Simulation summary

| compound | symmetry | case | theory | remark | highest phonon wavenumber at q = 0 (without LO–TO splitting) [cm-1] |
|---|---|---|---|---|---|
| tetragonal AlInSe<sub>2</sub> | #140 | - | PET-OMAD-S (machine-learned potential) | without LO-TO splitting | 234 |
| trigonal TiCuAl<sub>2</sub> | #156 | - | DFT (r2SCAN) | without LO-TO splitting | 332 |
| tetragonal Ca<sub>3</sub>BN<sub>3</sub> | #123 | ε<sub>biax</sub> = -2.4% in the (001) plane | DFT (PBEsol) | without LO-TO splitting | 1715 |
| trigonal MgZnTe<sub>2</sub> | #156 | - | PET-OMAD-S (machine-learned potential) | without LO-TO splitting | 261 |